DFT results

Compound, Space group, Case, Method, Remark, Result
Al5W, P6_322, "aluminum monovacancy next to the carbon interstitial, vacancy on the 2d Al site", PBEsol, not checked against measurements, "ΔE_f relative to the most stable C site (Al-rich limit set by E_f = 0 for a native defect) 1.61 eV; ΔE_f relative to the most stable C site (W-rich limit set by E_f = 0 for a native defect) 1.12 eV; formation energy relative to the most stable C site, at the midpoint of the chemical potential range 1.37 eV"
Zr3Al, Pm-3m, aluminum monovacancy next to the carbon interstitial, r²SCAN, not checked against measurements; probably only metastable against splitting into two defects, "ΔE_f relative to the most stable C site (Zr-rich limit set by E_f = 0 for a native defect) 2.49 eV; ΔE_f relative to the most stable C site (Al-rich limit set by E_f = 0 for a native defect) 3.78 eV; formation energy relative to the most stable C site, at the midpoint of the chemical potential range 3.14 eV"
Al4Ca, I4/mmm, rearranged defect that began as C on Ca's site, r²SCAN, not checked against measurements; a host atom left its site as it relaxed; may depend on the cell's size, "ΔE_f relative to the most stable C site (Al-rich limit set by E_f = 0 for a native defect) 0.44 eV; ΔE_f relative to the most stable C site (Ca-rich limit set by E_f = 0 for a native defect) 3.57 eV; formation energy relative to the most stable C site, at the midpoint of the chemical potential range 1.88 eV"
Rh2Si, Pnma, "interstitial C next to a vacancy of Rh, vacancy on the 4c Rh site whose nearest neighbor is Si at 2.39 Å", r²SCAN, not checked against measurements, "ΔE_f relative to the most stable C site (Rh-rich limit set by E_f = 0 for a native defect) 3.33 eV; ΔE_f relative to the most stable C site (Si-rich limit set by E_f = 0 for a native defect) 0.35 eV; formation energy relative to the most stable C site, at the midpoint of the chemical potential range 1.24 eV"
Rh, Fm-3m, vacancy next to the carbon interstitial, r²SCAN, not checked against measurements, defect formation energy relative to the lowest-energy C site 1.32 eV
Ru2Si, Pnma, "ruthenium monovacancy next to the carbon interstitial, vacancy on the 4c Ru site whose nearest neighbor is Si at 2.44 Å, in a hole beside the vacant site", r²SCAN, "not checked against measurements; only metastable, as the same atoms are lower as a pair", "ΔE_f relative to the most stable C site (Ru-rich limit set by E_f = 0 for a native defect) 1.33 eV; ΔE_f relative to the most stable C site (Si-rich limit set by E_f = 0 for a native defect) 0.64 eV; formation energy relative to the most stable C site, at the midpoint of the chemical potential range 0.99 eV"